First-principles data

Compound; Space group; Theory; N(E) within ~0.2 eV of EF [states/eV per atom]; Fermi velocity averaged over the Fermi surface [10⁵ m/s]
InSn; Pm-3m, #221; SCAN; 0.487; 13.82